[transition-state theory on optB88-vdW//r2SCAN+rVV10] amorphous Al₂O₃ surface with an OH density of 7.2 nm⁻², reaction O-H* + MoO2Cl2 → O-MoO2Cl* + HCl at a full inhibitor layer of pyrrole (bound by pyrrole + OH* → C4H4N* + H2O; 2.7 per nm²), 1.11 nm² surface unit cell, gas-phase pressure of 10 Pa (remark: not checked against measurements; one patch of a glass that a learned potential made; the slab has a lower form; with estimated vibrations): log10 of the net rate per site in s⁻¹, ignoring competing reactions (250 °C) = -0.5, log10 of the net rate per site in s⁻¹, ignoring competing reactions (400 °C) = -0.5, log10 of the net rate per site in s⁻¹, ignoring competing reactions (550 °C) = -0.5
[r2SCAN meta-GGA] amorphous Ga2O3, O atom (bonded to 2 Ga; to 4 Ga without the defect; 1.98 Å from the defect) at an O vacancy (charge +2; the missing O was bonded to 4 Ga; nearest metals Ga at 1.9 Å, Ga at 2.1 Å, Ga at 2.4 Å, Ga at 2.6 Å and Ga at 3.1 Å) (remark: not checked against measurements; a learned potential made the glass; without the cell's charged background, about 0.2 eV higher per unit of positive charge; with the core hole its sign may differ): initial-state O 1s binding-energy shift (relative to its element's mean in the defect-free film) = -0.04 eV, initial-state O 1s binding-energy shift (relative to the same atom without the defect) = 0.37 eV
[r2SCAN meta-GGA] non-crystalline In–Ga–Zn oxide with [In]:[Ga]:[Zn] = 1:3:6, O atom (neighbours Ga at 1.83 Å (which has 3 O), Zn at 2.04 Å (4 O), Zn at 2.12 Å (4 O), Zn at 2.21 Å (3 O); 2.49 Å from the defect) at an O vacancy (charge 0; the missing O was bonded to 1 Ga and 3 Zn; nearest metals Zn at 1.4 Å, Zn at 1.6 Å, Zn at 2.0 Å, Ga at 2.5 Å and Zn at 2.9 Å) (remark: not checked against measurements; a learned potential made the glass; with the core hole its sign may differ): initial-state O 1s binding-energy shift (relative to its element's mean in the defect-free film) = 0.62 eV, initial-state O 1s binding-energy shift (relative to the same atom without the defect) = 0.59 eV
[r2SCAN+rVV10] α-cristobalite SiO2(101) with 4.9 Si-CH3 per nm², etch step (*O)3Si(CH3) + H2O(g) → (*O)3Si(OH) + CH4(g) (H2O replacing CH3), cell area 1.63 nm²: zero-point correction to the activation barrier (from the adsorbed state) = -0.10 eV, zero-point correction to the transition-state energy (relative to the separated reactants) = -0.01 eV, zero-point correction to the adsorption energy before reaction = 0.09 eV, zero-point correction to the reaction energy (from the separated reactants to the separated products) = 0.02 eV
[rev-vdW-DF2] CH₂CHC(CCH)CHC* + O* → CHCHC(CCH)CHC* + OH* step on the (101̄5) surface of Ru (remark: this method missed its lab check): activation barrier from the separately adsorbed reactants = 1.73 eV
[r2SCAN+rVV10] Sn(NMe2)4 adsorbed on chlorinated rutile TiO2(110), with 2.6 terminal Cl and 2.6 bridging Cl per nm², associative (non-dissociative) adsorption at 0.87 nm⁻² (remark: the gap nearly closes, so it's sensitive to the cell and method; a bond of the surface opens): net Bader charge on the adsorbate = 0.20 e, vacuum level shift on adsorption = -1.35 eV
[r2SCAN on r2SCAN+rVV10 geometries] structurally distorted (100)-oriented cubic TaN with a bare surface, F atom (bonded to Ta of the surface; F-surface Ta 1.91 Å; one of 2 alike) of reacted NF3 (split into N (on Ta) and 3 × F (on Ta)), adsorbed at a surface density of 0.65 × 10¹⁴ per cm² (remark: the thin slab distorts; the surface is metastable, as it has a lower form; other products may be lower): Bader charge of F (ground state) = -0.69 e, Bader charge of F (with the core hole, counting its charge) = 0.00 e, adsorbate's gain of Bader electrons with the core hole (which overstates the charge transfer) = 0.33, range of the initial-state F 1s shifts over the like atoms (highest less lowest) = 0.19 eV
[r2SCAN meta-GGA] non-crystalline In–Ga–Zn oxide with [In]:[Ga]:[Zn] = 5:1:3, O atom (bonded to 2 In and 1 Ga; 3.88 Å from the defect) at interstitial H (charge +1; as a hydroxyl; nearest metals In at 2.5 Å, In at 2.5 Å, In at 3.0 Å, In at 3.0 Å and In at 3.0 Å) (remark: such values missed their lab check; a learned potential made the glass; the sign means little, as η is near 1): quadrupole coupling C_Q of ¹⁷O = -4.38 MHz, field-gradient asymmetry η = 0.99